Compound & Symmetry & Functional & Result \\
\hline
SrRh2InSi & P4/nmm & r²SCAN & elastic constant (C11) 166 GPa; elastic constant (C12) 81.5 GPa; elastic constant (C13) 92.6 GPa; elastic constant (C33) 172 GPa; elastic constant (C44) 45.6 GPa; elastic constant (C66) 56.9 GPa \\
AgGe2O2(AsO4) & #15 & r²SCAN & elastic constant (C44) 19.2 GPa; elastic constant (C55) 37.4 GPa; elastic constant (C66) 37.5 GPa; elastic constant (C15) 26.3 GPa; elastic constant (C25) 9.3 GPa; elastic constant (C35) 22.7 GPa \\
AuO & #14 & r²SCAN & elastic constant (C46) -9.9 GPa \\
V2Te2O9 & P21/c & r²SCAN & elastic constant (C46) -1.2 GPa \\
PbTa4O11 & #155 & r²SCAN & elastic constant (C11) 232 GPa; elastic constant (C12) 212 GPa; elastic constant (C13) 105 GPa; elastic constant (C33) 344 GPa; elastic constant (C44) 97.8 GPa; elastic constant (C14) -8.4 GPa \\
LaAu2In & #194 & r²SCAN & elastic constant (C11) 126 GPa; elastic constant (C12) 71.2 GPa; elastic constant (C13) 65.4 GPa; elastic constant (C33) 123 GPa; elastic constant (C44) 26.6 GPa \\
Ba4Sb6O19 & #197 & r²SCAN & elastic constant (C11) 205 GPa; elastic constant (C12) 51.4 GPa; elastic constant (C44) 48.3 GPa \\
NiPt3Al & #63 & r²SCAN & elastic constant (C44) 98.5 GPa; elastic constant (C55) 127 GPa; elastic constant (C66) 103 GPa \\